Task: estimate the r2SCAN+U result for FeAlTiO5 in C2/m, No. 12.
Answer: volume 10.8 Å³ per atom